Compound	Case	Theory	Remark	E_ads before reaction (negative = bound) [eV]
OH-terminated α-cristobalite SiO2(101), 4.9 single SiOH/nm²	reaction O-Hf(NEt2)3* + H → O-Hf(NEt2)2* + HNEt2 (ligand's removal by a hydrogen atom; following O-H* + Hf(NEt2)4 → O-Hf(NEt2)3* + HNEt2; the grafted Hf is bonded to one O and one OH of the surface), 1.63 nm² simulation cell	ωB97M-V//r²SCAN+rVV10	not checked against measurements; the surface has already gained unpaired spins	-0.32